With HSE, we obtain for NiVO₄ in C2/c a volumetric elastic modulus of 92.7 GPa, a shear modulus calculated with the HSE06 hybrid functional of 61 GPa and a Young's modulus calculated with HSE06 of 150 GPa. Experiment gives V2O5 (Pmmn) a bulk modulus of 50 GPa. Calculations on vanadium pentoxide in Pmmn with HSE06+D3 (remark: relaxed again to a c axis 10% shorter than its try's) yield a volumetric elastic modulus of 71.6 GPa, a shear modulus calculated with the HSE06 hybrid functional of 38 GPa and a Young's modulus calculated with HSE06 of 96 GPa. With r²SCAN, we obtain for Ti2Si2O7 in C2/m a volumetric elastic modulus of 175 GPa, a modulus of rigidity of 75 GPa and an E of 197 GPa.